Simulation summary

Calculations on an In atom (bonded to 5 O; to 6 O without the defect; 2.10 Å from the defect) at an O vacancy (charge 0; the missing O was bonded to 2 In and 1 Zn; nearest metals Zn at 1.7 Å, In at 1.9 Å, In at 2.1 Å, In at 3.3 Å and Zn at 3.5 Å) in amorphous indium gallium zinc oxide with an atomic ratio of In:Ga:Zn = 2:1:3 with LAK on r2SCAN geometries (remark: such values missed their lab check, which had only other elements; a learned potential made the glass; it may ionize in a larger cell) yield a ¹¹⁵In quadrupolar coupling constant C_Q of 285 MHz.
Calculations on the gas-phase reaction NbO(OEt)3 → NbO(OEt)2 + OEt with r2SCAN-D4//PBE0-D3(BJ) (remark: not checked against measurements) yield a bond dissociation enthalpy (BDE) at 298 K of 432.2 kJ/mol.
With r2SCAN with semicore states, we obtain for an O atom (bonded to 1 In, 1 Ga and 1 Zn at 1.87 to 2.09 Å) in low-density a-InGaZnO₄ (ρ = 5.53 g/cm³) (defect-free, quenched sample 1) (remark: such values missed their lab check; a learned potential made the glass) a ¹⁷O QCC (C_Q) of 3.94 MHz.
Calculations on the etch step (*N)SiF3 + *Si-F → *N-*Si + SiF4(g), where the two that stay were already bonded before the step (SiF4 leaving, with a neighbour's F; once the site has reacted with 2 HF) on β-Si3N4(0001) with 6.0 F and 6.0 NH per nm² (1.50 nm² cell) with r2SCAN+rVV10 (remark: this method missed its lab check on barriers; a higher saddle may lie on the way; the product is barely a minimum; the saddle covers only part of the step) yield a barrier for the reverse step, starting from the adsorbed products of 0.02 eV.
With harmonic transition-state theory on optB88-vdW//rev-vdW-DF2, we obtain for CN(a) → C(a) + N(a) over the Al/Ir-terminated IrAl(110) facet (remark: the same calculation in rev-vdW-DF2 missed its lab check on barriers) a log10 of the rate constant of the forward reaction in s⁻¹ at 200 °C of -13.7, a log10 of the rate constant of the forward reaction in s⁻¹ at 300 °C of -9.2, a log10 of the rate constant of the forward reaction in s⁻¹ at 400 °C of -5.9 and a log10 of the site-normalized backward rate constant in s⁻¹ at unit coverages, 300 °C of 1.2.
Calculations on an O atom (bonded to 1 In and 3 Zn; 2.77 Å from the defect) at an O vacancy (charge +2; the missing O was bonded to 4 In; nearest metals In at 2.1 Å, In at 2.3 Å, In at 2.6 Å, In at 2.7 Å and Zn at 3.0 Å) in a-InZnO (In:Zn = 1:1) with r2SCAN (remark: not checked against measurements; a learned potential made the glass; includes a lasting rearrangement of the glass; without the cell's charged background, about 0.2 eV higher per unit of positive charge; with the core hole its sign may differ) yield an initial-state ΔBE(O 1s) vs. the O mean in the defect-free film of 0.38 eV and an O 1s binding energy shift without final-state effects, relative to the same atom in the absence of the defect of 0.26 eV.
Calculations on Sc(CH3C(O)CHC(CH2)O)(acac)2 adsorbed on Al/Sc-terminated Al3Sc(111) (acac: acetylacetonate) with rev-vdW-DF2 (remark: this method missed its lab check) yield an energy of formation from Sc(s), CH₄(g), H₂O(g) and H₂(g) of 7.40 eV.
Calculations on CO adsorbed on a bare CoSi₂(111) slab with a Si-Co-Si surface trilayer (coverage 0.91 per nm², intact) with vdW-DF2 (remark: not checked against measurements) yield an adsorption energy (negative if bound) of -1.09 eV.
Calculations on the HF-assisted SiF₃-N(SiH₃)₂ + H2O reaction (aqueous Si–N cleavage, silicon nitride cluster model) (3 further explicit waters, etchant at 1 mol/L, an alternative to the lowest path found, associative path) with r2SCAN-D4/SMD//B3LYP-D4 (remark: this method missed its lab check; a structure keeps a stray imaginary mode; ωB97M-V's Si-N barriers are far below those from measured etch rates) yield a largest free energy barrier at 25 °C measured from the reactants or any preceding minimum of 69.6 kJ/mol.
Calculations on anatase TiO₂(001) bearing 4.7 terminal OH groups per nm², after uptake of 1.6 HCl per nm² (1.28 nm² cell) with rev-vdW-DF2//r2SCAN+rVV10 yield a change in the vacuum level from the unmodified surface, with potentials aligned deep in the slab of -0.14 eV.
With HISS + one-dimensional multiphonon theory with HSE06 coupling, we obtain for a substitutional Al impurity at the Hf site neighboring a H interstitial defect (Al_Hf–Hᵢ) in monoclinic hafnia (P2₁/c) (net spin 1 μB at charge -1 and 0 μB at charge -2, in a metastable form at charge -2) (remark: one charge is never the lowest (negative U); a lower electronic state was found; depends on the cell's size; such values missed their lab check badly, and real capture can be far faster) a direct NMP electron capture cross section, 300 K, charge state -1 of 1.7e-19 cm².
Calculations on a substitutional F impurity at the O site (F_O) in Pb₂ZrTiO₆ (PZT 50/50) (R3m) (on the 9b site with 1 Ti + 1 Zr neighbours at a mean 2.05 Å, in the growth that favours it most, with chemical potentials relative to the elements of -3.87 eV for F and -2.49 eV for O) with r2SCAN with HSE06 band edges (remark: not converged with the cell's size; not checked against measurements) yield a formation energy at the VBM for charge state +1 of -1.96 eV and a formation energy ΔEf with the Fermi level at the center of the bandgap of -0.02 eV.
With ωB97M-V//ωB97X-D3(BJ), we obtain for the gas-phase ion-pair formation e⁻ + Mo(NtBu)F2 → Mo(NtBu)F⁺ + F⁻ + e⁻ (remark: not checked against measurements) a 0 K thermochemical limit for the reaction of 9.50 eV.
Calculations on gaseous MoCl2Br (name: bromodichloromolybdenum) with ωB97M-V//ωB97X-D3(BJ) yield a weight of Mo-centered 4d orbitals in the vertical-ionization hole orbital of 66 %, a weight of Br-centered 4p orbitals in the vertical-ionization hole orbital of 24 %, a weight of Cl-centered 3p orbitals in the vertical-ionization hole orbital of 8 % and an RMS radius of the orbital vacated by vertical ionization of 1.7 angstrom.
Calculations on a C atom (in C5H5Hf; bonded to H, 2 C and Hf; one of 5 alike) of the adsorbed product of the step O-H* + (O)2Hf(C5H5)(NMe2)* → (O)3Hf(C5H5)* + HNMe2 (earlier: HfCp(NMe2)3 binds at O-H and loses NMe2 as HNMe2, then the grafted group loses NMe2 as HNMe2 to another O-H) on amorphous SiO2 with 4.1 OH per nm² (coverage 0.69 per nm²) with r2SCAN ΔSCF on r2SCAN+rVV10 geometries (remark: not checked against measurements; one small patch, and a learned potential made the glass; the surface is metastable, as it has a lower form; the product may have lower forms) yield a C 1s chemical shift ΔEb against C with H, 2 C and Hf neighbours in HfCp(NMe2)3 vapour of 0.70 eV, an initial-state part of the C 1s shift (relative to C bonded to H, 2 C and Hf in gaseous HfCp(NMe2)3) of 1.10 eV and a final-state (screening) part of the C 1s shift (relative to C bonded to H, 2 C and Hf in gaseous HfCp(NMe2)3) of -0.40 eV.
With r2SCAN on r2SCAN+rVV10 geometries, we obtain for a surface O atom (bonded to O and 3 Zr; 2.5 Å below the adsorbate-free surface's top heavy atom; O-O 1.48 Å, O-Zr 2.20 to 2.68 Å) beside reacted F2 (split into 2 × F (on Zr)) on clean m-ZrO₂(1̄11) (coverage 0.75 per nm²) (remark: other products may be lower) a ground-state partial charge on O from Bader analysis of -0.68 e.